Simulation summary

r2SCAN+rVV10 run on α-cristobalite SiO₂(101) surface with 4.9 single silanol groups per nm², band of the bend of OH bonded to Si (mixed with the Si-O stretch of OH bonded to Si; motion of the slab's own bonds; 3 modes per cell) at the reacting site after the step O-H* + HfI4 → O-HfI3* + HI, 1.6 nm² cell (remark: such values missed their lab check in r2SCAN+rVV10; the product may have lower forms; less sure, as it couples to atoms that were held) finished: lower end of the band's harmonic frequency range = 865 cm^-1, position of the band's highest-lying mode in the harmonic approximation = 882 cm^-1, harmonic wavenumber for polarization perpendicular to the surface = 880 cm^-1, harmonic wavenumber for an electric field parallel to the surface = 870 cm^-1